DFT results

* rhombohedral MgMn5O7F (space group R3m): r2SCAN+U bulk modulus K 144 GPa
* trigonal YTa2C3 (space group P-3m1), spin-orbit: if heavy: the Boltzmann equation for a metal (on r2SCAN's electron-phonon coupling, with PBEsol's spin-orbit correction) ρ_ph(300 K) 32.75 uOhm cm, lowest principal value of ρ_e-ph at 300 K from r2SCAN with any correction for spin-orbit interaction 28.16 uOhm cm, r2SCAN electrical resistivity anisotropy ratio (max/min, including any SOC correction) 1.27, electron MFP at 300 K (r²SCAN, incl. SOC correction if any) 4.4 nm, τ_Drude (300 K, r2SCAN, SOC-corrected where applicable) 6.1 fs, line resistivity at 8 nm linewidth and 300 K (square cross-section, r2SCAN with any spin-orbit coupling correction) 46.7 uOhm cm
* orthorhombic Zr2TiO6 (space group Pbcn): r2SCAN meta-GGA magnetization M 0.00 μB/atom
* orthorhombic GdMnNiCu3 (space group Amm2): r2SCAN meta-GGA G 55 GPa, modulus of elasticity in tension 142 GPa
* B-type Sm2O3, temperature: 300: Boltzmann equation in r2SCAN r2SCAN average phonon linewidth-to-frequency ratio at 300 K 9.6 %
* monoclinic Ge5S18 (space group P2), carriers: holes: HSE06 with spin-orbit coupling where it matters, at 300 K density of states effective mass of holes calculated with the HSE06 hybrid functional 4.63 m₀
* delafossite YCuO2 (space group R-3m), temperature: 300: r2SCAN meta-GGA c-axis lattice thermal conductivity at 300 K from the Boltzmann transport equation with r2SCAN 23.53 W m⁻¹ K⁻¹
* rocksalt YS: r2SCAN meta-GGA E_form -2.26 eV/atom